Simulation summary

| Formula | Symmetry | Case | Theory | Remark | Result | observed |
|---|---|---|---|---|---|---|
| FePtNi₂ | No. 156 | - | GGA-PBE | - | electronic DOS in a window of about ±0.2 eV centered on the Fermi energy 1.201 states/eV per atom; mean magnitude of the group velocity on the Fermi surface 2.569 10⁵ m/s; spin polarization around the Fermi energy -69.25 %; largest single-site spin moment (m_max) 2.807 μB; directionally averaged bare plasma frequency 5.569 eV; ab-plane unscreened plasma frequency 6.189 eV | - |
| ZrN | No. 194 | on the lattice of NbN | DFT-LDA | - | electronic DOS in a window of about ±0.2 eV centered on the Fermi energy 0.311 states/eV per atom; mean magnitude of the group velocity on the Fermi surface 5.114 10⁵ m/s | - |
| W₃Ag | No. 65 | at 1.5 GPa | GGA-PBEsol | - | electronic DOS in a window of about ±0.2 eV centered on the Fermi energy 0.603 states/eV per atom; mean magnitude of the group velocity on the Fermi surface 5.465 10⁵ m/s | - |
| Sr₂Hf₂SiCl₅ | No. 71 | - | GGA-PBE | doubtful | electronic DOS in a window of about ±0.2 eV centered on the Fermi energy 0.242 states/eV per atom | - |
| hcp Cd | No. 194 | - | GGA-PBE | - | electronic DOS in a window of about ±0.2 eV centered on the Fermi energy 0.261 states/eV per atom; directionally averaged bare plasma frequency 7.743 eV; ab-plane unscreened plasma frequency 7.625 eV; c-axis unscreened plasma energy 7.974 eV; directionally averaged resistivity–mean free path product 12.47 10⁻¹⁶ Ω m²; ab-plane ρ × λ 12.54 10⁻¹⁶ Ω m² | - |
| InBP₂ | No. 160 | - | GGA-PBEsol | - | electronic DOS in a window of about ±0.2 eV centered on the Fermi energy 0.065 states/eV per atom | - |
| WCo3PtNi3 | P-4m2 | +2% uniaxial strain along [110], other dimensions held | r²SCAN | - | electronic DOS in a window of about ±0.2 eV centered on the Fermi energy 0.754 states/eV per atom; spin polarization around the Fermi energy -20.46 %; largest single-site spin moment (m_max) 1.739 μB; E(ε) − E(0) 4.551 meV atom⁻¹; applied uniaxial stress (σ > 0 for tension) 6.331 GPa | - |
| Li₂AgSn₂ | No. 141 | - | GGA-PBE | - | electronic DOS in a window of about ±0.2 eV centered on the Fermi energy 0.249 states/eV per atom | - |
| Fe₃Co₂Mn | No. 123 | - | GGA-PBEsol | - | electronic DOS in a window of about ±0.2 eV centered on the Fermi energy 0.888 states/eV per atom; largest single-site spin moment (m_max) 2.754 μB | - |
| InSnTe₂ | No. 123 | -1% biaxial strain in the (001) plane | DFT-LDA | doubtful | electronic DOS in a window of about ±0.2 eV centered on the Fermi energy 0.396 states/eV per atom | - |
| YO | F-43m | +1% biaxial strain in the (110) plane | GGA-PBEsol | - | electronic DOS in a window of about ±0.2 eV centered on the Fermi energy 0.772 states/eV per atom; mean magnitude of the group velocity on the Fermi surface 3.904 10⁵ m/s; E(ε) − E(0) 2.107 meV atom⁻¹; average in-plane normal stress (+ tensile, − compressive) 1.985 GPa | - |
| A15 Mo₃Pt | No. 223 | - | WC | doubtful: the average over energy may be far from the value at the Fermi level itself, and can even change the other way | electronic DOS in a window of about ±0.2 eV centered on the Fermi energy 1.065 states/eV per atom | - |
| B1 TaC | - | +3% uniaxial strain along [001], other dimensions held | GGA-PBEsol | - | electronic DOS in a window of about ±0.2 eV centered on the Fermi energy 0.325 states/eV per atom; mean magnitude of the group velocity on the Fermi surface 9.339 10⁵ m/s; applied uniaxial stress (σ > 0 for tension) 20.72 GPa | - |
| B2 CoFe | No. 221 | -2.4% biaxial strain in the (001) plane | GGA-PBE | - | electronic DOS in a window of about ±0.2 eV centered on the Fermi energy 0.742 states/eV per atom; mean magnitude of the group velocity on the Fermi surface 3.763 10⁵ m/s; spin polarization around the Fermi energy -59.91 %; largest single-site spin moment (m_max) 2.713 μB | unstrained CoFe (Pm-3m): ordered moment = 2.8 μB (for Fe, ordered alloy, approximate, neutron diffraction and magnetization) |
| NaMoS₃ | No. 221 | - | DFT-LDA | - | electronic DOS in a window of about ±0.2 eV centered on the Fermi energy 0.544 states/eV per atom; Hill-averaged shear modulus GH 31.93 GPa; modulus of elasticity (Hill average) 86.36 GPa; elastic stiffness c11 159.7 GPa; elastic stiffness c12 66.25 GPa; elastic stiffness c44 24.64 GPa | - |
| Pt₂SSe₃ | No. 8 | +0.8% biaxial strain in the (100) plane | PBE+D3(BJ) | - | electronic DOS in a window of about ±0.2 eV centered on the Fermi energy 0.202 states/eV per atom; E(ε) − E(0) 1.442 meV atom⁻¹; average in-plane normal stress (+ tensile, − compressive) 1.591 GPa | - |
| Ca₃Pb | No. 221 | +0.8% uniaxial strain along [001] | AM05 | doubtful | electronic DOS in a window of about ±0.2 eV centered on the Fermi energy 0.295 states/eV per atom | - |
| HfSi | No. 65 | on the lattice of TiSi | MS2 | - | electronic DOS in a window of about ±0.2 eV centered on the Fermi energy 0.308 states/eV per atom; mean magnitude of the group velocity on the Fermi surface 7.118 10⁵ m/s | - |
| TiBiMn₂O₆ | No. 146 | - | r²SCAN | - | electronic DOS in a window of about ±0.2 eV centered on the Fermi energy 0.403 states/eV per atom; spin polarization around the Fermi energy -100 %; largest single-site spin moment (m_max) 4.389 μB | - |
| BaCuP | No. 194 | - | rev-vdW-DF2 | - | electronic DOS in a window of about ±0.2 eV centered on the Fermi energy 0.165 states/eV per atom | - |
| Ge2SbGaTe5 | P3m1 | - | rVV10 | - | electronic DOS in a window of about ±0.2 eV centered on the Fermi energy 0.288 states/eV per atom | - |
| Ni₂CuIn₃ | No. 65 | - | r²SCAN | - | electronic DOS in a window of about ±0.2 eV centered on the Fermi energy 0.410 states/eV per atom | - |
| famatinite (Cu₃SbS₄) | - | - | AM05 | - | electronic DOS in a window of about ±0.2 eV centered on the Fermi energy 0.240 states/eV per atom | - |
| Zr₂GaS₃ | No. 164 | at 0.5 GPa | r²SCAN+rVV10 | - | electronic DOS in a window of about ±0.2 eV centered on the Fermi energy 0.273 states/eV per atom | - |
| SnSe₂ | No. 194 | - | PBE+D3 | - | electronic DOS in a window of about ±0.2 eV centered on the Fermi energy 0.402 states/eV per atom | - |
| AlCu | No. 65 | - | vdW-DF-C09 | - | electronic DOS in a window of about ±0.2 eV centered on the Fermi energy 0.272 states/eV per atom; mean magnitude of the group velocity on the Fermi surface 8.401 10⁵ m/s | - |
| Al2B3N4Sb | Cm | at 4.5 GPa | rev-vdW-DF2 | - | electronic DOS in a window of about ±0.2 eV centered on the Fermi energy 0.111 states/eV per atom | - |
| Ru2Co3Au3 | P4mm | +1% uniaxial strain along [100] | GGA-PBEsol | - | electronic DOS in a window of about ±0.2 eV centered on the Fermi energy 1.181 states/eV per atom; spin polarization around the Fermi energy -30.52 %; largest single-site spin moment (m_max) 1.753 μB; E(ε) − E(0) 0.416 meV atom⁻¹; applied uniaxial stress (σ > 0 for tension) 1.131 GPa | - |
| FeCoPtNi | Pmmm | +0.75% biaxial strain in the (001) plane | rVV10 | - | electronic DOS in a window of about ±0.2 eV centered on the Fermi energy 0.681 states/eV per atom; mean magnitude of the group velocity on the Fermi surface 3.507 10⁵ m/s; spin polarization around the Fermi energy -49.09 %; largest single-site spin moment (m_max) 2.876 μB | - |
| Ti₂Ru₄IrAl₃ | No. 99 | - | GGA-PBEsol | doubtful: the k-mesh, or the interpolation on it, may be too coarse | electronic DOS in a window of about ±0.2 eV centered on the Fermi energy 0.482 states/eV per atom | - |
| Ta2VRu3Si3 | Amm2 | on the lattice of Zr2VRu3Si3 | SCAN | - | electronic DOS in a window of about ±0.2 eV centered on the Fermi energy 0.654 states/eV per atom; spin polarization around the Fermi energy 22.66 %; largest single-site spin moment (m_max) 1.784 μB | - |
| SnGe₃ | No. 115 | -1% uniaxial strain along [110] | DFT-LDA | - | electronic DOS in a window of about ±0.2 eV centered on the Fermi energy 0.050 states/eV per atom; E(ε) − E(0) 0.590 meV atom⁻¹; applied uniaxial stress (σ > 0 for tension) -0.726 GPa | - |